Calculated properties

Task: estimate the transition-state theory on rev-vdW-DF2//r2SCAN+rVV10 result for the reaction MoCl5 → MoCl4* + Cl* at a full inhibitor layer of (dimethylamino)trimethylsilane (bound by SiMe3(NMe2) → SiC3H9* + C2H6N*; 1.1 per nm²), less one molecule per cell, on Mo(110)-(2×1)-O (0.5 ML, threefold hollow sites) (1.82 nm² cell, gas at 10 Pa) (remark: not checked against measurements; an upper limit; with estimated vibrations).
Answer: log10 of the reaction probability per collision (400 °C) 0.0

Q: What does transition-state theory on optB88-vdW//r2SCAN+rVV10 give for the reaction [C4H9S]* + AlHMe2 → Me* + [C4H9S]AlHMe (AlHMe2 = hydridodimethylaluminium) at a full inhibitor layer of butanethiol (bound by BuSH → C4H9S* + ½ H2; 5.6 per nm²) on bare TiN(100) (1.78 nm² cell, gas at 10 Pa) (remark: not checked against measurements; from a constrained structure, not a true saddle; other bonds change too; the reference layer relaxed to a lower form; the top may be a constrained point on the way into the layer; with estimated vibrations)?
A: The log10 of the reaction probability per collision (250 °C) is -13.1.